crystal; space group; theory; average electron effective mass [m_0]
MgZn2Se3; P3m1, no. 156; DFT (PBE); 0.12